Simulation summary

Task: estimate the PBE0-D3(BJ)/SMD//B3LYP-D4 result for the aqueous oxidation of the Si-Si bond of Si(OH)3-Si(GeH3)3 (a cluster model of SiGe) by peracetic acid (3 further explicit waters, etchant at 1 mol/L, multistep oxidation) (remark: this method missed its lab check).
Answer: G(reactant complex) − G(separated reactants) at 25 °C 5.7 kJ mol⁻¹, Gibbs energy of activation for TS1 measured from the separated reactants (Si-O formation and H transfer, 25 °C) 72.2 kJ mol⁻¹, ΔG(INT1, adduct) at 25 °C relative to separated reactants 55.5 kJ mol⁻¹, ΔG of the second intermediate vs. separated reactants (adduct, 25 °C) 45.1 kJ mol⁻¹, ΔG of TS3 relative to separated reactants (Si–O formation, Si–Si and O–O scission, H transfer, 25 °C) 57.8 kJ mol⁻¹ and Gibbs free energy of the product complex relative to the separated reactants at 25 °C -486.6 kJ mol⁻¹

Task: estimate the ωB97M-V/C-PCM//B3LYP-D4 result for the aqueous oxidation of the Ge-H bond of Ge(SiH3)3-H (a cluster model of SiGe) by H2SO5 (3 further explicit waters, etchant at 1 mol/L, its parts already together, one-step oxidation) (remark: this method missed its lab check).
Answer: G(reactant complex) − G(separated reactants) at 25 °C 35.7 kJ mol⁻¹ and Gibbs free energy of the product complex relative to the separated reactants at 25 °C -354.7 kJ mol⁻¹

Task: estimate the PBE0-D3(BJ)/SMD//B3LYP-D4 result for the Ge-H bond cleavage of cluster GeH2(SiH3)-H (SiGe model) by OH⁻(aq) with N(CH3)4⁺(aq) (explicit solvation by 3 extra waters, 1 molar etchant in preassociated form, direct channel, not via an adduct) (remark: this method missed its lab check).
Answer: G(reactant complex) − G(separated reactants) at 25 °C 22.3 kJ mol⁻¹, ΔG(separated reactants → intermediate) at 25 °C, with the bond cleaved and a new substituent on the central atom 105.5 kJ mol⁻¹ and Gibbs free energy of the product complex relative to the separated reactants at 25 °C 18.6 kJ mol⁻¹

Q: What does PBE0-D3(BJ)/SMD//B3LYP-D4 give for HF2⁻-mediated Si–N bond breaking in the Si(OH)3-NH2 cluster model of silicon nitride in water (A-type (associative) path, +1 explicit H2O, 1 M etchant) (remark: this method missed its lab check; with so few waters the separated reactants lie too high, so the etchant seems too reactive)?
A: The G(reactant complex) − G(separated reactants) at 25 °C is 6.1 kJ mol⁻¹, the Gibbs energy of activation for TS1 measured from the separated reactants (Si-F formation and H transfer, 25 °C) is 53.2 kJ mol⁻¹, the ΔG(INT1, adduct) at 25 °C relative to separated reactants is 27.5 kJ mol⁻¹, the ΔG(TS2, 2 H transfers) vs. separated reactants at 25 °C is 39.2 kJ mol⁻¹, the ΔG of the second intermediate vs. separated reactants (adduct, 25 °C) is -13.8 kJ mol⁻¹ and the G_rel of the 3rd TS (Si-N bond-breaking step, T = 25 °C, zero at isolated reactants) is -1.9 kJ mol⁻¹.